Calculated properties

Compound	Space group	Case	experiment	Theory	Remark	Result
VFrTe₂ (001) surface	C2/c, no. 15	11.3 Å thick film	-	r²SCAN	-	vacuum work function 4.10 eV
Ni₈Pd₂CoMn	P1̄, no. 2	-	-	SevenNet-l3i5 (machine-learned potential)	-	VRH shear modulus G 60.79 GPa; Hill-averaged Young's modulus 162.8 GPa; Γ-point frequency of the computational cell's topmost phonon branch 283.0 cm-1; ΔH_mix relative to CoPdNi₄ (C2/m) and MnPdNi₄ (C2/m) -1.125 meV per atom; ν_VRH 0.339; longitudinal acoustic velocity (polycrystalline average) 5.156 km/s
HfRaO₃	Pm3̄m, no. 221	neutral interstitial O, 35-atom supercell	-	HSE	-	calculated electronic gap between occupied and empty levels 3.007 eV; net spin magnetic moment per cell 2 μ_B; largest local magnetic moment (spin contribution) 1.162 μ_B
high-pressure orthorhombic FeP₄	-	-	FeP4 (monoclinic, P21/c): band gap 0.32 eV (300 K, thermal gap, twice the resistivity activation energy, resistivity vs temperature)	GGA-PBEsol	-	calculated band gap 0.82 eV
WVNbTa (110) surface	F4̄3m, no. 216	9.0 Å thick film	-	HISS+SOC	-	electronic density of states near the Fermi level (within about 0.2 eV) 0.838 states/eV per atom
BaCuSi	P-6m2	(11-20) surface, 12.3 Å film	-	GGA-PBEsol	-	surface energy σ 0.87 J/m²
Pt₂GeBi (100) surface	Pbcm, no. 57	7.8 Å thick film	-	r²SCAN+SOC	-	calculated band gap 0.00 eV
Ga₂Sc₃N₅	Immm, no. 71	-	-	MS-PBEl	doubtful: it includes the strain energy of another functional's geometry	E_f -1.04 eV/atom
Ag4Al5	I4/mmm	-	-	PET-OMat-S (machine-learned potential)	without LO-TO splitting	highest-frequency Γ mode without LO–TO splitting 256 cm-1
SnCdEu (101̄0) surface	P6₃mc, no. 186	4.2 Å thick film	-	GGA-PBEsol	-	average nearest-neighbor distance 2.975 Å; slab thickness between the outermost nuclei 2.676 Å; separation of the closest pair of atoms 2.777 Å
PdPt₃CaB	P6/mmm, no. 191	Sr replacing Ca (18-fold site), dopant: Sr, 16.7%	-	vdW-DF3-opt1	-	electronic density of states near the Fermi level (within about 0.4 eV) 0.435 states/eV per atom
AgLi₂AsS₄	I4̄2m, no. 121	-	-	MVS	-	direction-averaged hole mass m_h (harmonic mean) 1.427 m0
BiSrO₂Cl (010) surface	P2₁/m, no. 11	4.2 Å thick film	-	HSE	-	valence band maximum below the vacuum level 6.57 eV
AlCu₃Sc₂	P6₃/mmc, no. 194	-	-	BEEF-vdW	-	electronic density of states near the Fermi level (within about 0.4 eV) 0.787 states/eV per atom
Ti3TaAl2C2	P3m1	Nb substituting for Ti (site 2 of 3), 1 in 12	-	GGA-PBEsol	-	electronic density of states near the Fermi level (within about 0.4 eV) 0.359 states/eV per atom
Sn₂TiZr₂Se₁₀	C2/m, no. 12	-	-	PET-OMAD-S (machine-learned potential)	doubtful: it includes the strain energy of another functional's geometry	E_f -0.87 eV/atom
CuPt₇	Fm3̄m, no. 225	Ti replacing Pt (next to 2 Cu and 10 Pt), 1 of 28 replaced	-	HISS	-	electronic density of states near the Fermi level (within about 0.4 eV) 0.651 states/eV per atom
GaCo₃Y₄	Pmm2, no. 25	-	-	HSE	doubtful: it includes the strain energy of another functional's geometry	E_f -0.20 eV/atom
RbICl	P-1	(100) surface, 13.7 Å film	-	GGA-PBEsol	-	E_vac − E_CBM 3.36 eV
Ga5AlAs4Sb2	P3m1	Te substituting for Sb (next to 4 Ga), 1 in 8	-	HSE	doubtful: it includes the strain energy of another functional's geometry	substitution energy E_sub 0.43 eV
SnAu₄Y	P4/mmm, no. 123	neutral Y vacancy defect, 24-atom supercell, elemental reference states	-	rMS-RPBEl	doubtful: it includes the strain energy of another functional's geometry	E_f 4.05 eV
Cs₅Br₃I₂	C2/m, no. 12	S replacing I, 1 of 6 replaced	-	GGA-PBEsol	-	net spin magnetic moment per cell 1 μ_B; largest local magnetic moment (spin contribution) 0.893 μ_B
NaYPO4F	C2/m	Hf substituting for Y, 1 in 4	-	AM05	-	net spin magnetic moment per cell 0.999 μ_B
Mn2Al5Ga	Cmmm	-	-	GGA-PBEsol	-	incompressibility 125 GPa